WC run on orthorhombic ordered Pd2Ge0.75Si0.25 (space group Pmm2), using the Ni8Ge3Si cell parameters finished: mean density of states in a window of roughly ±0.4 eV centred on EF = 0.321 states/eV per atom